r²SCAN+SOC predicts that K4UO5 in P-1 (remark: The holes are so heavy that they may hop rather than move in bands, which the calculation assumes) has a Seebeck coefficient along the most conductive principal axis at 900 K without doping of 1162 μV K⁻¹, a thermopower S at 900 K (undoped, direction of second-highest electrical conductivity) of 1100 μV K⁻¹ and an intrinsic S at T = 900 K along the principal axis with the smallest σ of 1078 μV K⁻¹.
HSE06+SOC predicts that Cu₂O₃ in Fdd2, #43 has a Seebeck coefficient Sa of the undoped material at 900 K of -787 μV K⁻¹, an undoped thermopower at 900 K with ∇T along b of -510 μV K⁻¹ and an undoped c-axis Seebeck coefficient at 900 K of -650 μV K⁻¹.
HSE06+SOC predicts that ordered ZrTe₀.₅S₁.₅ in C2/m, #12 has a thermopower S at 300 K (undoped, direction of second-highest electrical conductivity) of 46 μV K⁻¹ and a thermopower S at 600 K (undoped, direction of second-highest electrical conductivity) of -3 μV K⁻¹.
r²SCAN+SOC gives BaHfN2 in P4/nmm an undoped c-axis Seebeck coefficient at 900 K of 292 μV K⁻¹.